Q: What does hybrid DFT (HSE06) give for a Si dangling bond (Si_3≡Si•) with added F near the HfSiO4/Si(001) interface (0.6 Å into the Si from interface 2, the lower (001) face of Si against HfSiO4) (remark: one site in one model; the site was built around H, so may be tight; a lower structure may be missing; not checked against measurements)?
A: The binding energy ΔEb at EF − EV(Si) = 0 (reference: F interstitial 8.0 Å into the Si, positive for a bound state) is 2.40 eV, the E_bind w.r.t. interstitial F lying 8.0 Å into the Si (mid-gap Fermi energy in Si, positive for exothermic binding) is 3.05 eV and the energy released on capture of an interstitial F atom from 8.0 Å inside the Si (EC − EF = 0 in Si) is 2.76 eV.